the reaction N2H4* → NH2NH* + H* on Ru(10-15) precovered with 1.2 dmbd per nm², 1.69 nm² cell, dmbd: 2,3-dimethylbutadiene; r2SCAN+rVV10//rev-vdW-DF2 (remark: the same calculation in rev-vdW-DF2 missed its lab check on clean surfaces' barriers; any barrier to entering the layer is left out); transition-state energy relative to the gas-phase reactant: -1.38 eV
reaction Rh(C2H4)2(Cp)* → Rh(C2H4)2* + (Cp)* on Rh(211) precovered with 7.3 CO per nm², supercell area of 1.78 nm²; RPBE//rev-vdW-DF2 (remark: only an estimate, as no saddle converged); transition-state energy relative to the gas-phase reactant: 2.66 eV
the reaction MoCl5* → MoCl4* + Cl* on Mo(321) precovered with 10.8 H per nm², 1.11 nm² cell; rev-vdW-DF2 (remark: this method missed its lab check on clean surfaces' barriers; the saddle has no imaginary mode on a rigid slab; the layer rearranges into a higher form than its reference, and a lower one may exist; any barrier to entering the layer is left out; further bonds break past the saddle); transition-state energy relative to the gas-phase reactant: -5.18 eV
reaction AlH3(N(CH3)3)* → AlH2(N(CH3)3)* + H* on Al-terminated Al3Ta(110) precovered with 7.2 Cl per nm², supercell area of 1.4 nm²; rev-vdW-DF2 (remark: this method missed its lab check on clean surfaces' barriers; the layer has a lower arrangement that the search missed; the surface itself rearranges; may include a further rebuilding of the surface); transition-state energy relative to the gas-phase reactant: -1.51 eV
reaction Ir(C2H4)2(Cp)* → Ir(C2H4)(Cp)* + C2H4* on Ir(111) precovered with 5.6 CO per nm², supercell area of 1.61 nm²; RPBE//rev-vdW-DF2 (remark: DFT didn't follow the whole path); transition-state energy relative to the gas-phase reactant: 3.44 eV
reaction Ti(C6H6)2* → Ti(cyclo[CCHCHCHCHCH])(C6H6)* + H* on Si-terminated C54-TiSi2(111) precovered with 5.5 I per nm², supercell area of 1.82 nm²; rev-vdW-DF2 (remark: this method missed its lab check on clean surfaces' barriers; the barrier may be too low, as DFT didn't follow the whole path; any barrier to entering the layer is left out); transition-state energy relative to the gas-phase reactant: -0.30 eV